An O atom (neighbours Ga at 2.05 Å (which has 6 O), Zn at 2.05 Å (5 O), Ga at 2.09 Å (4 O), In at 2.15 Å (5 O); 2.85 Å from the defect) at an O vacancy (charge 0; the missing O was bonded to 2 Ga and 1 Zn; nearest metals Ga at 1.6 Å, Zn at 1.6 Å, Ga at 1.7 Å, Zn at 3.1 Å and In at 3.3 Å) in a-InGaZnO$_4$ was studied in r2SCAN (remark: not checked against measurements; a learned potential made the glass; with the core hole its sign may differ), where its initial-state contribution to the O 1s binding energy shift from the average over O atoms in the defect-free film equals 0.18 eV and its initial-state ΔBE(O 1s) vs. the same atom without the defect equals 0.79 eV.
Within r2SCAN, an O atom (bonded to 1 In and 3 Zn; 3.07 Å from the defect) at an O vacancy holding one H (charge +1; as H on metal; the missing O was bonded to 1 In and 3 Zn; nearest metals Zn at 1.7 Å, In at 2.1 Å, Zn at 2.2 Å, Zn at 2.5 Å and Zn at 3.1 Å) in a-InZnO (In:Zn = 1:3) (remark: not checked against measurements; a learned potential made the glass; without the cell's charged background, about 0.2 eV higher per unit of positive charge; with the core hole its sign may differ) is found to have an initial-state contribution to the O 1s binding energy shift from the average over O atoms in the defect-free film of 0.14 eV and an initial-state ΔBE(O 1s) vs. the same atom without the defect of 0.09 eV.
Within r2SCAN, an O atom (bonded to 4 In; 2.59 Å from the defect) at an O vacancy holding one H (charge +1; as H on metal; the missing O was bonded to 3 In and 1 Ga; nearest metals In at 2.2 Å, In at 2.2 Å, In at 2.3 Å, Ga at 2.4 Å and In at 3.1 Å) in amorphous indium gallium zinc oxide with an atomic ratio of In:Ga:Zn = 4:1:1 (remark: not checked against measurements; a learned potential made the glass; without the cell's charged background, about 0.2 eV higher per unit of positive charge; with the core hole its sign may differ) is found to have an initial-state contribution to the O 1s binding energy shift from the average over O atoms in the defect-free film of -0.04 eV and an initial-state ΔBE(O 1s) vs. the same atom without the defect of 0.24 eV.
An O atom (bonded to 3 In and 1 Ga; 3.80 Å from the defect) at an O vacancy holding two H (charge 0; as two H on metals; the missing O was bonded to 4 In; nearest metals In at 2.1 Å, In at 2.2 Å, In at 2.3 Å, In at 2.3 Å and In at 3.4 Å) in amorphous In-Ga-Zn oxide (In:Ga:Zn = 10:1:1) was studied in r2SCAN (remark: not checked against measurements; a learned potential made the glass; with the core hole its sign may differ), where its initial-state contribution to the O 1s binding energy shift from the average over O atoms in the defect-free film equals 0.56 eV and its initial-state ΔBE(O 1s) vs. the same atom without the defect equals 0.10 eV.
Within r2SCAN, an O atom (bonded to 3 In and 1 Ga; 3.35 Å from the defect) at an O vacancy (charge 0; the missing O was bonded to 2 In and 2 Ga; nearest metals Ga at 1.5 Å, In at 1.9 Å, In at 2.3 Å, Ga at 2.5 Å and Ga at 3.4 Å) in amorphous In-Ga oxide (In:Ga = 1:2) (remark: not checked against measurements; a learned potential made the glass; with the core hole its sign may differ) is found to have an initial-state contribution to the O 1s binding energy shift from the average over O atoms in the defect-free film of -0.38 eV and an initial-state ΔBE(O 1s) vs. the same atom without the defect of 0.00 eV.
Within r2SCAN, an O atom (bonded to 1 In and 2 Zn; 2.90 Å from the defect) at an O vacancy holding one H (charge +1; as H on metal; the missing O was bonded to 1 In, 1 Ga and 1 Zn; nearest metals Ga at 1.8 Å, Zn at 2.0 Å, In at 2.5 Å, Zn at 3.3 Å and In at 3.8 Å) in amorphous indium gallium zinc oxide with an atomic ratio of In:Ga:Zn = 5:1:6 (remark: not checked against measurements; a learned potential made the glass; without the cell's charged background, about 0.2 eV higher per unit of positive charge; with the core hole its sign may differ) is found to have an initial-state contribution to the O 1s binding energy shift from the average over O atoms in the defect-free film of 0.05 eV and an initial-state ΔBE(O 1s) vs. the same atom without the defect of -0.01 eV.